First-principles data

formula; case; method; remark; Eth (thermochemical, 0 K) [eV]
gas-phase electron-impact dissociative ionization W(C6H6) + e⁻ → C6H6⁺ + W + 2e⁻; -; CCSD(T)//ωB97X-D3(BJ); "not checked against measurements; a large triples correction; a ground state's spin is unsure"; 11.38
electron-impact cracking of Sn(GeH3)Cl3 gas to Sn(GeH3)Cl2⁺ + Cl + 2e⁻; -; ωB97M-V//ωB97X-D3(BJ); not checked against measurements; 11.20
gas-phase dissociative ionization e⁻ + Al(NMe3) → Al + NMe3⁺ + 2 e⁻; -; B2GP-PLYP-D3(BJ)//ωB97X-D3(BJ); not checked against measurements; 8.35
gas-phase EI fragmentation pathway TaO2Cl + e⁻ → TaO2 + Cl⁺ + 2e⁻; -; B2GP-PLYP-D3(BJ)//ωB97X-D3(BJ); not checked against measurements; 17.44
the gas-phase dissociative ionization e⁻ + BCl3(NCMe) → BCl3 + MeCN⁺ + 2 e⁻; NCMe: acetonitrile; CCSD(T)//ωB97X-D3(BJ); not checked against measurements; 12.45
F-loss channel forming Si(SiH3)F2⁻ in DEA to gaseous Si(SiH3)F3; -; ωB97M-V//ωB97X-D3(BJ); not checked against measurements; 4.77
H⁻ production by DEA to gas-phase TeHI with TeI as the neutral fragment; -; CCSD(T)//ωB97X-D3(BJ); not checked against measurements; 1.79
electron-impact cracking of RhCl(OH) gas to Rh(OH)⁺ + Cl + 2e⁻; -; ωB97M-V//ωB97X-D3(BJ); "not checked against measurements; a ground state's spin is unsure"; 11.85